DFT results

[r2SCAN meta-GGA] V5MnSi2 (P-4m2), Ni substituting for Si (Ni_Si), 1 in 8: lattice parameter a = 4.608 Å, lattice parameter c = 4.629 Å, mean distance between the dopant and its 12 nearest neighbours = 2.584 Å, per-atom volume change ΔV/V_0 = -0.106 %